Simulation summary

the process CH₂FCF₂(g) + e⁻ → C₂HF₃(g) + H⁺(g) + 2e⁻ (parent molecule: 1,1,2-trifluoroethyl radical) was studied in CCSD(T)//ωB97X-D3(BJ) (remark: not checked against measurements), where its minimum energy thermochemically required for the reaction at 0 K equals 15.41 eV.

the process NbCl₅(OH₂)(g) + e⁻ → NbCl₄(OH₂)(g) + Cl⁺(g) + 2e⁻ was studied in B2GP-PLYP-D3(BJ)//ωB97X-D3(BJ) (remark: not checked against measurements), where its minimum energy thermochemically required for the reaction at 0 K equals 15.89 eV.

the gas-phase dissociative electron attachment e⁻ + IrBr(CO) → IrBr⁻ + CO was studied in PBE0-D3(BJ)//ωB97X-D3(BJ) (remark: not checked against measurements; a ground state's spin is unsure), where its minimum energy thermochemically required for the reaction at 0 K equals 0.86 eV.

Within CCSD(T)//ωB97X-D3(BJ), the gas-phase dissociative ionization e⁻ + Si(OtBu) → Si⁺ + OtBu + 2 e⁻ (remark: not checked against measurements) is found to have a minimum energy thermochemically required for the reaction at 0 K of 12.74 eV.

the gas-phase dissociative electron attachment e⁻ + Te(SiMe3)Cl → TeCl⁻ + SiMe3 was studied in CCSD(T)//ωB97X-D3(BJ) (remark: not checked against measurements), where its minimum energy thermochemically required for the reaction at 0 K equals 0.52 eV.

the dissociative attachment process e + InCl₂Br → Cl + InClBr⁻ in the gas phase was studied in PBE0-D3(BJ)//ωB97X-D3(BJ) (remark: not checked against measurements), where its minimum energy thermochemically required for the reaction at 0 K equals 0.36 eV.

the S₂ + S⁻ channel of DEA to gaseous S₃ (parent molecule: trisulfur) was studied in PBE0-D3(BJ)//ωB97X-D3(BJ) (remark: not checked against measurements), where its minimum energy thermochemically required for the reaction at 0 K equals 0.50 eV.

Within r²SCAN-D4//ωB97X-D3(BJ), the dissociative attachment process e + SnFBr → F + SnBr⁻ in the gas phase (remark: not checked against measurements) is found to have a minimum energy thermochemically required for the reaction at 0 K of 3.57 eV.

the gas-phase dissociative ionization e⁻ + ReO(NMe2) → ReO⁺ + NMe2 + 2 e⁻ was studied in PBE0-D3(BJ)//ωB97X-D3(BJ) (remark: not checked against measurements; a ground state's spin is unsure), where its minimum energy thermochemically required for the reaction at 0 K equals 12.28 eV.

Within ωB97M-V//ωB97X-D3(BJ), the gas-phase dissociative ionization e⁻ + Si(NH2)2 → Si(NH2)⁺ + NH2 + 2 e⁻ (remark: not checked against measurements) is found to have a minimum energy thermochemically required for the reaction at 0 K of 10.97 eV.

the gas-phase dissociative electron attachment e⁻ + MoCp2(OMe) → MoCp(OMe) + Cp⁻ was studied in ωB97M-V//ωB97X-D3(BJ) (remark: not checked against measurements), where its minimum energy thermochemically required for the reaction at 0 K equals 1.45 eV.

CH₃⁻ formation from CH₃CHF by gas-phase DEA with loss of neutral CHF (parent molecule: 1-fluoroethyl radical) was studied in ωB97M-V//ωB97X-D3(BJ) (remark: not checked against measurements), where its minimum energy thermochemically required for the reaction at 0 K equals 3.69 eV.

Within B2GP-PLYP-D3(BJ)//ωB97X-D3(BJ), OH⁻ formation from Cr(OH)₂ by gas-phase DEA with loss of neutral Cr(OH) (remark: not checked against measurements) is found to have a minimum energy thermochemically required for the reaction at 0 K of 2.45 eV.

Within ωB97M-V//ωB97X-D3(BJ), the gas-phase dissociative electron attachment e⁻ + NbH4 → NbH3 + H⁻ (remark: not checked against measurements; a structure keeps a stray imaginary mode) is found to have a minimum energy thermochemically required for the reaction at 0 K of 1.97 eV.

Within B2GP-PLYP-D3(BJ)//ωB97X-D3(BJ), the gas-phase dissociative electron attachment e⁻ + BHI2 → BI2⁻ + H (remark: not checked against measurements) is found to have a minimum energy thermochemically required for the reaction at 0 K of 2.48 eV.

the gas-phase dissociative electron attachment e⁻ + HfCpCl2 → HfCl2 + Cp⁻ was studied in ωB97M-V//ωB97X-D3(BJ) (remark: not checked against measurements), where its minimum energy thermochemically required for the reaction at 0 K equals 2.76 eV.

the gas-phase EI fragmentation SiHCl₂ + e⁻ → [SiCl₂]⁺ + H + 2e⁻ was studied in CCSD(T)//ωB97X-D3(BJ) (remark: not checked against measurements), where its minimum energy thermochemically required for the reaction at 0 K equals 11.61 eV.

Within B2GP-PLYP-D3(BJ)//ωB97X-D3(BJ), the dissociative attachment process e + TiH₂F₂ → F + TiH₂F⁻ in the gas phase (remark: not checked against measurements) is found to have a minimum energy thermochemically required for the reaction at 0 K of 5.03 eV.

Within B2GP-PLYP-D3(BJ)//ωB97X-D3(BJ), the gas-phase EI fragmentation MoCl(CO) + e⁻ → [Mo(CO)]⁺ + Cl + 2e⁻ (remark: not checked against measurements) is found to have a minimum energy thermochemically required for the reaction at 0 K of 11.10 eV.

the SiClI + I⁻ channel of DEA to gaseous SiClI₂ was studied in ωB97M-V//ωB97X-D3(BJ) (remark: not checked against measurements), where its minimum energy thermochemically required for the reaction at 0 K equals -1.63 eV.

the reaction SeOF₂(g) + e⁻ → SeOF⁺(g) + F⁻(g) + e⁻ was studied in r²SCAN-D4//ωB97X-D3(BJ) (remark: not checked against measurements), where its minimum energy thermochemically required for the reaction at 0 K equals 10.38 eV.

the process TeO₂Cl₂(g) + e⁻ → TeOCl₂(g) + O⁺(g) + 2e⁻ was studied in B2GP-PLYP-D3(BJ)//ωB97X-D3(BJ) (remark: not checked against measurements), where its minimum energy thermochemically required for the reaction at 0 K equals 15.57 eV.

Within PBE0-D3(BJ)//ωB97X-D3(BJ), the gas-phase dissociative ionization e⁻ + CoOI2 → CoOI + I⁺ + 2 e⁻ (remark: not checked against measurements; includes a large, rough spin-orbit shift; a ground state's spin is unsure; an electronic state is unsure) is found to have a minimum energy thermochemically required for the reaction at 0 K of 11.18 eV.

the gas-phase ion-pair formation e⁻ + MoCpCl(CO)3 → MoCp(CO)3⁺ + Cl⁻ + e⁻ was studied in ωB97M-V//ωB97X-D3(BJ) (remark: not checked against measurements), where its minimum energy thermochemically required for the reaction at 0 K equals 6.73 eV.